Calculated properties

crystal & space group & functional & average DOS within approximately ±0.4 eV of the Fermi level [states/eV per atom] \\
\hline
La4Pd3Pt3Sr2 & I4/mmm, no. 139 & optB88-vdW & 0.580 \\